TaNb2CN2 in Immm, no. 71, ε_biax = +1.5% in the (001) plane by PBE -> volume per atom 11.1 Å³ per atom
Mg3ZnO4 in P4/mmm, no. 123, -1.5% uniaxial strain parallel to [001] by LDA -> volume per atom 9.1 Å³ per atom
NbSnO4 in Cmmm, no. 65, under an applied pressure of 9 GPa by SevenNet-0 (machine-learned potential) -> volume per atom 12.0 Å³ per atom
MgHgSe2 in Pm, no. 6 by PET-OMat-S+D3(BJ) (machine-learned potential) -> volume per atom 27.6 Å³ per atom